DFT results

Ga2Pd9Y (space group P4/mmm); r2SCAN meta-GGA; imaginary part of the dielectric constant due to interband transitions at 0.5 eV 50; imaginary part of the dielectric constant due to interband transitions at 0.75 eV 46; imaginary part of the dielectric constant due to interband transitions at 1 eV 34; imaginary part of the dielectric constant due to interband transitions at 1.25 eV 34; imaginary part of the dielectric constant due to interband transitions at 1.5 eV 30; imaginary part of the dielectric constant due to interband transitions at 2 eV 23
Zn3CuLa (space group Cmcm); r2SCAN meta-GGA; imaginary part of the dielectric constant due to interband transitions at 0.5 eV 123; imaginary part of the dielectric constant due to interband transitions at 0.75 eV 82; imaginary part of the dielectric constant due to interband transitions at 1 eV 46; imaginary part of the dielectric constant due to interband transitions at 1.25 eV 28; imaginary part of the dielectric constant due to interband transitions at 1.5 eV 19; imaginary part of the dielectric constant due to interband transitions at 2 eV 16
CaLaZnAl (space group F-43m); r2SCAN meta-GGA; imaginary part of the dielectric constant due to interband transitions at 3 eV 5.8; imaginary part of the dielectric constant due to interband transitions at 5 eV 4.1
LaPdGe (space group P-6m2); r2SCAN meta-GGA; imaginary part of the dielectric constant due to interband transitions at 3 eV 10; imaginary part of the dielectric constant due to interband transitions at 5 eV 9.0